DFT results

Within transition-state theory on rev-vdW-DF2//r2SCAN+rVV10, the reaction Ru(dmbd)(CO)3 → C9H9O3Ru* + H* (by C-H scission; Ru(dmbd)(CO)3 = tricarbonyl(2,3-dimethylbutadiene)ruthenium) at a full inhibitor layer of acetylacetone (enol) (bound by Hacac → C5H7O2* + ½ H2; 2.5 per nm²), less one molecule per cell, on pristine Ru(0001) (1.57 nm² surface unit cell, gas-phase pressure of 10 Pa) (remark: not checked against measurements; assumes that the H is carried off; the inhibitors move aside, over an unknown barrier; with estimated vibrations) is found to have a log10 of the net rate per site in s⁻¹ at 150 °C, ignoring competing reactions of 1.3, a log10 of the net rate per site in s⁻¹ at 250 °C, ignoring competing reactions of 0.5 and a log10 of the net rate per site in s⁻¹ at 350 °C, ignoring competing reactions of 0.0.
The reaction OH* + BuNH2 → C4H10N* + H2O (BuNH2 = butylamine) on methyl-terminated amorphous SiO2 with residual OH (2.8 Si-CH3 and 1.4 OH per nm²), a model of SiOCH (1.45 nm² surface unit cell, gas-phase pressure of 10 Pa) was studied in transition-state theory on rev-vdW-DF2//r2SCAN+rVV10 (remark: this method missed its lab check on sticking probabilities; one patch of a glass that a learned potential made; the slab may have a lower form), where its log10 of the net rate per site in s⁻¹ at 150 °C, ignoring competing reactions equals -7.0, its log10 of the net rate per site in s⁻¹ at 250 °C, ignoring competing reactions equals -5.9, its log10 of the net rate per site in s⁻¹ at 350 °C, ignoring competing reactions equals -5.2 and its log10 of the net rate per site in s⁻¹ at 450 °C, ignoring competing reactions equals -4.6.
The reaction O-H* + SiMe3(NMe2) → O-SiMe3* + HNMe2 (SiMe3(NMe2) = (dimethylamino)trimethylsilane) on OH-covered m-HfO2(-111) (terminal hydroxyls: 2.3 nm⁻², bridging hydroxyls: 2.3 nm⁻²) (1.31 nm² surface unit cell, gas-phase pressure of 10 Pa) was studied in transition-state theory on ωB97M-V//r2SCAN+rVV10 (remark: r2SCAN+rVV10 missed its lab check on sticking probabilities; the adsorbed and transition states count from slightly different forms of the surface; the reference surface relaxed to a lower form), where its log10 of the net rate per site in s⁻¹ at 150 °C, ignoring competing reactions equals 1.1, its log10 of the net rate per site in s⁻¹ at 250 °C, ignoring competing reactions equals 0.3, its log10 of the net rate per site in s⁻¹ at 350 °C, ignoring competing reactions equals -0.3 and its log10 of the net rate per site in s⁻¹ at 450 °C, ignoring competing reactions equals -0.6.
Within transition-state theory on HSE06-D3(BJ)//r2SCAN+rVV10, the reaction [C5HF6O2]* + MoCl5 → Cl* + [C5HF6O2]MoCl4 at a full inhibitor layer of hexafluoroacetylacetone (enol) (bound by Hhfac + NH2* → C5HO2F6* + NH3; 1.7 per nm²), less one molecule per cell, on amorphous Si3N4 with 4.3×10¹⁴ cm⁻² NH2 and 4.3×10¹⁴ cm⁻² NH (1.16 nm² surface unit cell, gas-phase pressure of 10 Pa) (remark: not checked against measurements; a higher saddle may lie on the way; its edge-sharing tetrahedra may be unusually reactive; its electronic state is in doubt; one patch of a glass that a learned potential made; other bonds change too; the slab has a lower form; with estimated vibrations) is found to have a log10 of the net rate per site in s⁻¹ at 250 °C, ignoring competing reactions of -9.3, a log10 of the net rate per site in s⁻¹ at 400 °C, ignoring competing reactions of -7.1 and a log10 of the net rate per site in s⁻¹ at 550 °C, ignoring competing reactions of -6.0.
The reaction MoO2Cl2 → MoO2Cl* + Cl* at a full inhibitor layer of 3-hexyne (bound by hexyne → C6H9* + ½ H2; 3.3 per nm²), less one molecule per cell, on bare Mo(110) (1.54 nm² cell, gas at 10 Pa) was studied in transition-state theory on rev-vdW-DF2//r2SCAN+rVV10 (remark: not checked against measurements; an unconfirmed saddle; other bonds change too; the product can fall back, so it assumes a further step that takes 1 s; with estimated vibrations), where its log10 of the net rate per site in s⁻¹ at 250 °C, ignoring competing reactions equals 0.6, its log10 of the net rate per site in s⁻¹ at 400 °C, ignoring competing reactions equals 0.4 and its log10 of the net rate per site in s⁻¹ at 550 °C, ignoring competing reactions equals 0.4.
Within transition-state theory on ωB97M-V//r2SCAN+rVV10, the reaction EtOH → OEt* + H* (by O-H scission; EtOH = ethanol) on a-Al2O3 (7.2 OH/nm²) (1.11 nm² surface unit cell, gas-phase pressure of 10 Pa) (remark: r2SCAN+rVV10 missed its lab check on sticking probabilities; one patch of a glass that a learned potential made; the product can fall back, so it assumes a further step that takes 1 s; the product is barely a minimum; the slab has a lower form; with estimated vibrations) is found to have a log10 of the net rate per site in s⁻¹ at 150 °C, ignoring competing reactions of -7.2, a log10 of the net rate per site in s⁻¹ at 250 °C, ignoring competing reactions of -8.2, a log10 of the net rate per site in s⁻¹ at 350 °C, ignoring competing reactions of -9.0 and a log10 of the net rate per site in s⁻¹ at 450 °C, ignoring competing reactions of -9.6.
The reaction Ru(PhEt)(Et-chd) → Ru(PhEt)* + Et-chd* (Ru(PhEt)(Et-chd) = (1-ethyl-1,4-cyclohexadiene)(ethylbenzene)ruthenium) at a full inhibitor layer of aniline (bound by aniline → C6H6N* + ½ H2; 4.5 per nm²) on clean TiN(100) (1.78 nm² surface unit cell, gas-phase pressure of 10 Pa) was studied in transition-state theory on optB88-vdW//r2SCAN+rVV10 (remark: not checked against measurements; a structure isn't fully relaxed; a surface atom is drawn up, over an unknown barrier; from a constrained structure, not a true saddle; its electronic state is in doubt; the final products' energy is unknown; with estimated vibrations), where its log10 of the net rate per site in s⁻¹ at 150 °C, ignoring competing reactions equals -64.8, its log10 of the net rate per site in s⁻¹ at 250 °C, ignoring competing reactions equals -52.7 and its log10 of the net rate per site in s⁻¹ at 350 °C, ignoring competing reactions equals -44.4.
Within transition-state theory on r2SCAN+rVV10, the reaction Hf(OtBu)4 → C16H35HfO4* + H* (by C-H scission; Hf(OtBu)4 = tetrakis(tert-butoxo)hafnium) at a full inhibitor layer of ethanol (bound by EtOH → C2H5O* + ½ H2; 6.7 per nm²), less one molecule per cell, on pristine W(110) (1.48 nm² surface unit cell, gas-phase pressure of 10 Pa) (remark: not checked against measurements; an unconfirmed saddle; assumes that the H is carried off; the inhibitors move aside, over an unknown barrier; the reference layer relaxed to a lower form; with estimated vibrations) is found to have a log10 of the net rate per site in s⁻¹ at 150 °C, ignoring competing reactions of -18.3, a log10 of the net rate per site in s⁻¹ at 250 °C, ignoring competing reactions of -16.2 and a log10 of the net rate per site in s⁻¹ at 350 °C, ignoring competing reactions of -14.7.